otherwise Cl-passivated Ge(001)-2×1 surface, reaction Br* + H* → HBr(g) (recombinative desorption) at the two atoms of one dimer (Ge-Br and Sn-H), 2.56 nm² surface cell; RPBE//r2SCAN+rVV10 (remark: not checked against measurements); reaction energy (to the separated products): 0.85 eV; reaction energy (to the adsorbed products, before desorption): 0.75 eV; desorption energy of the gaseous product: 0.09 eV
cyclo[C(CH2CH3)(SiI3)CHCHCHCH]* → EtCp* + SiI3* on Co/Si-terminated CoSi2(110); r2SCAN+rVV10//rev-vdW-DF2 (remark: not checked against measurements); reaction energy (each species adsorbed separately): -1.95 eV
*Al(CH2CHCH2)(CH3)2 → *Al(CH3)2 + *CH2CHCH2 on the Al-terminated (10-11) facet of Ni2Al3; optB88-vdW//rev-vdW-DF2 (remark: this method puts whole depositions too far uphill); reaction energy (each species adsorbed separately): -0.32 eV
the reaction CH2OH* → CH2* + OH* on Si-terminated ZrSi2(021) (axes c < a < b); optB88-vdW//rev-vdW-DF2 (remark: not checked against measurements); reaction energy (each species adsorbed separately): -1.28 eV
α-cristobalite SiO2(101) with 4.9 single silanols per nm², reaction Al-O-H* + SiMe3(NMe2) → Al-O-SiMe3* + HNMe2 (next cycle's ligand exchange; following O-H* + AlMe3 → O-AlMe2* + CH4 and then O-AlMe2* + H2O → O-AlMe(OH)* + CH4 and then O-AlMe(OH)* + H2O → O-Al(OH)2* + CH4; the grafted Al is bonded to one O and one OH of the surface), 1.63 nm² cell; RPBE//r2SCAN+rVV10 (remark: not checked against measurements; the starting surface has a lower form); reaction energy (from the separated reactants to the separated products): -0.59 eV; reaction energy (from the separated reactants to the separated products, at the best site found): -0.74 eV; reaction energy (from the separated reactants to the adsorbed products, before desorption): -0.41 eV; desorption energy of the gaseous product: -0.17 eV
the reaction Ti(CH2)* → Ti* + CH2* on Si/Ti-terminated Ti5Si3(0001); optB88-vdW//rev-vdW-DF2 (remark: this method puts whole depositions too far uphill; the program warned about an electronic state); reaction energy (each species adsorbed separately): -0.28 eV
reaction Hf(cyclo[CCHCHCHCH])(N(CH3)2)3* → Hf(N(CH3)2)3* + cyclo[CCHCHCHCH]* on Si-terminated HfSi(210) (axes b < c < a); optB88-vdW//rev-vdW-DF2 (remark: this method puts whole depositions too far uphill; an adsorbate's ring lies on the surface, and has nearly left its metal); reaction energy (each species adsorbed separately): -0.33 eV
reaction Al(CH3CH(CH2)CH3)3Cl* → Al(CH3CH(CH2)CH3)2Cl* + CH3CH(CH2)CH3* on Al/Cu-terminated θ-CuAl2(101); r2SCAN+rVV10//rev-vdW-DF2 (remark: this method puts whole depositions too far uphill); reaction energy (each species adsorbed separately): -1.05 eV
Si(110) with a single hydrogen atom chemisorbed on each first-layer silicon atom, etch step (*Si)(*SiH)2SiH + Br(g) → (*Si)(*SiH)2Si• + HBr(g) (Br• taking H), 1.25 nm² surface cell; r2SCAN+rVV10 (remark: not checked against measurements; without the halogen atom's spin-orbit coupling); reaction energy (from the separated reactants to the separated products): -0.52 eV; reaction energy (from the separated reactants to the adsorbed products, before desorption): -0.83 eV
the reaction Zr(Cp)* → Zr* + (Cp)* on Al-terminated D023-ZrAl3(110); r2SCAN+rVV10//rev-vdW-DF2 (remark: this method puts whole depositions too far uphill); reaction energy (each species adsorbed separately): 2.06 eV
reaction Ti(CH3)2Cp2* → Ti(CH2)(CH3)Cp2* + H* on Si/Ti-terminated C54-TiSi2(131) (axes a < b < c); rev-vdW-DF2 (remark: this method puts whole depositions too far uphill; an adsorbate's ring lies on the surface, and has nearly left its metal); reaction energy (each species adsorbed separately): -0.13 eV
*SiI2N(CH3)2 → *N(CH3)2 + *SiI2 on the Si-terminated (110) facet of Mo5Si3; RPBE//rev-vdW-DF2 (remark: not checked against measurements); reaction energy (each species adsorbed separately): -0.77 eV
adsorbate-free Ti(0001), reaction AlMe3 → AlMe2* + Me* (dissociative adsorption), 1.19 nm² surface cell; rev-vdW-DF2//r2SCAN+rVV10 (remark: not checked against measurements; its electronic state is in doubt; other bonds change too; r2SCAN+rVV10's magnetism here may be an artefact); reaction energy (from the separated reactants to the product): -3.53 eV
reaction MoO2(acac)2* → MoO2(acac)* + acac* on Mo(321), acac: acetylacetonate; r2SCAN+rVV10//rev-vdW-DF2 (remark: this method puts whole depositions too far uphill); reaction energy (each species adsorbed separately): -2.15 eV
the reaction Rh(acac)(CO)2* + O* → Rh(acac)(CO)* + CO2* on Rh(100), acac: acetylacetonate; RPBE//rev-vdW-DF2 (remark: this method puts whole depositions too far uphill); reaction energy (each species adsorbed separately): 0.55 eV
reaction HfCpCl3* → HfCl3* + (Cp)* on Hf/N-terminated HfN(100); RPBE//rev-vdW-DF2 (remark: this method puts whole depositions too far uphill); reaction energy (each species adsorbed separately): 0.44 eV
amorphous phase of SrTiO3, reaction Sr-O + HF → Sr-F + H-O of one molecule with one Sr-O bond, single typical site, bond length 2.59 Å, first shell of target Sr: 7 O, of leaving O: 1 Ti and 3 Sr, angles to the bond at O: 106°, 110°, 118°; r2SCAN on r2SCAN+rVV10 geometries (remark: the same calculation in r2SCAN+rVV10 missed its lab check on reaction energies; a learned potential made the glass; other bonds change too; the search is unsure in glasses with a metal; the molecule falls apart with no barrier; the attacked bond doesn't fully break); reaction energy (from the free gas and the empty glass, negative if favourable): -0.71 eV
otherwise H-passivated Ge(001)-2×1 surface, reaction SiCl3* + H* → SiCl2* + HCl(g) (elimination from an adsorbed fragment; the group's Cl leaves with the other site's H, and its Si atom bonds to that site) at neighbouring atoms of two dimers in one row (Ge-SiCl3 and Ge-H), 2.56 nm² surface cell; RPBE//r2SCAN+rVV10 (remark: not checked against measurements); reaction energy (to the separated products): 1.28 eV; reaction energy (to the adsorbed products, before desorption): 1.38 eV; desorption energy of the gaseous product: -0.11 eV
dimerized Si0.5Ge0.5(100)-(2×1) with all dimer atoms singly capped by chlorine, etch step (*Si)GeCl3 + *Ge-Cl → *Si + *Ge + GeCl4(g) (GeCl4 leaving, with a neighbour's Cl; once the site has reacted with 2 Cl2), at the Ge that starts bonded to Cl at 2.18, Cl at 2.18, Cl at 2.19, Cl at 2.78 and Si at 2.53 Å, whose 2.53 Å bond breaks, 1.22 nm² cell; RPBE//r2SCAN+rVV10 (remark: r2SCAN+rVV10 missed its lab check on desorption; includes the strain of a crowded layer; may include the relief of strain in an etched pit; one random arrangement of the alloy); reaction energy (to the separated products): -3.10 eV; desorption energy of the gaseous product: -0.69 eV
cyclo[CH(O)CHCHCHCH]_ad + O_ad → cyclo[CCHCH(O)CHCH]_ad + OH_ad on the (100) surface of Ir; rev-vdW-DF2 (remark: not checked against measurements); reaction energy (each species adsorbed separately): 0.27 eV
surface reaction CH3OH(ads) → CH3O(ads) + H(ads) on Ru(10-15) precovered with 1.8 ethylcyclopentadienyl groups per nm², surface cell area 1.69 nm²; rev-vdW-DF2 (remark: not checked against measurements); reaction energy (each species adsorbed separately): -1.04 eV
surface reaction PH3(a) → PH2(a) + H(a) on the Si termination of hexagonal MoSi2(10-11); optB88-vdW//rev-vdW-DF2 (remark: not checked against measurements; the surface itself rearranges); reaction energy (each species adsorbed separately): -0.92 eV
amorphous phase of CaMgSi2O6, reaction Ca-O + HF → Ca-F + H-O of one molecule with one Ca-O bond, single typical site, bond length 2.26 Å, first shell of target Ca: 6 O, of leaving O: 1 Si and 3 Ca, angles to the bond at O: 90°, 117°, 127°; r2SCAN on r2SCAN+rVV10 geometries (remark: the same calculation in r2SCAN+rVV10 missed its lab check on reaction energies; a learned potential made the glass; other bonds change too; the search is unsure in glasses with a metal; the molecule falls apart with no barrier; the attacked bond doesn't fully break; includes a lasting rearrangement of the glass); reaction energy (from the free gas and the empty glass, negative if favourable): 0.08 eV
reaction CH2N(CH2)CH2* → CH2NCH2* + CH2* on Al/Cu-terminated η2-CuAl(001) (axes b < c < a); r2SCAN+rVV10//rev-vdW-DF2 (remark: not checked against measurements); reaction energy (each species adsorbed separately): -0.37 eV